Computed values

CuAgI2 in I-42d by r2SCAN -> ΔH_f -0.25 eV/atom
Ga2ZnGeN4 in Pmn21 by r2SCAN -> ΔH_f -0.48 eV/atom
InScS3 in I41/amd by r2SCAN+rVV10 -> ΔH_f -1.46 eV/atom
CuTi4N2 in R-3m by r2SCAN -> ΔH_f -1.18 eV/atom
Be15Sn16BP32 in P-4 by r2SCAN -> ΔH_f -0.26 eV/atom
TeSO4 in Cc by r2SCAN -> ΔH_f -1.05 eV/atom
CrVO3 in R3c by r2SCAN+U -> ΔH_f -2.44 eV/atom
BaLiSb in P63/mmc by r2SCAN -> ΔH_f -1.15 eV/atom
Co3Cr4P6O24 in P-1 by r2SCAN+U -> ΔH_f -2.33 eV/atom
InGaBi2 in I-42d by r2SCAN+rVV10 -> ΔH_f -0.01 eV/atom
HfCs2F6 in P-3m1 by r2SCAN -> ΔH_f -3.72 eV/atom
CoNd2BaO5 in Immm by r2SCAN+U -> ΔH_f -3.02 eV/atom
Pd40CrMg8Sb7 in I4/mmm, no spin by r2SCAN -> ΔH_f -0.44 eV/atom
In3ScS6 in R3 by r2SCANh -> ΔH_f -1.12 eV/atom
PbCaTe2 in R-3m by r2SCAN+rVV10 -> ΔH_f -1.18 eV/atom
Fe4SmLa3O12 in Pm by r2SCAN+U -> ΔH_f -2.84 eV/atom
icosahedral boron arsenide (B6As) by r2SCAN -> ΔH_f -0.21 eV/atom
Ga3Cu2Hf2 in I4/mmm by r2SCAN -> ΔH_f -0.30 eV/atom
epsilon-VO5P in Cc by r2SCAN -> ΔH_f -2.44 eV/atom; vs experiment: VO5P (phase not stated): formation enthalpy -1658.5 kJ/mol (298 K)
La3TeS2 in P-3m1 by PBEsol -> ΔH_f -2.02 eV/atom
tuite (Ca3P2O8) by r2SCAN+rVV10 -> ΔH_f -3.19 eV/atom; vs experiment: Ca3P2O8 (phase not stated): formation enthalpy -4119 kJ/mol (298 K)
Hf27AlN27 in F-43m, no spin by r2SCAN -> ΔH_f -1.71 eV/atom
Zr7CoO16 in P1 by r2SCAN -> ΔH_f -3.33 eV/atom
MoBiO4 in P-1, no spin by r2SCAN -> ΔH_f -1.73 eV/atom